DFT results

| Compound | Space group | Case | Functional | Remark | Result |
|---|---|---|---|---|---|
| CsSbO2 (1 1 -1) | C2/c, #15 | top layer O, then Sb | r2SCAN meta-GGA | - | surface energy σ 0.3 J m-2 |
| BaV8O21 (barium vanadium oxide) | P-1, #2 | interstitial vanadium | r2SCAN with HSE06 band edges | further charges may be stable | ZPL position for hole capture by a center of charge +4 1.88 eV; relaxation energy E_rel (hole capture, initial charge +4) 0.85 eV; avg. phonon energy (h⁺ capture at q = +4) 83 meV; S (Huang–Rhys, lower bound) for h⁺ capture at q = +4 10.2; classical activation barrier to radiationless hole capture at a centre of charge +4 0.31 eV; PL peak position for radiative hole capture by the +4 charge state 1.03 eV |
| ordered Hf0.5Zr0.5O2 | Pc, #7 | substitutional F on the O site adjacent to a Hf monovacancy, ordered alloy | HSE06 hybrid DFT | F_O–v_Hf can rearrange into a lower defect | total spin moment for q = -3 0 μB |
| C12H12Br2HgN2 | P-1, #2 | - | r2SCAN+rVV10 | - | volume 11 Å³/atom |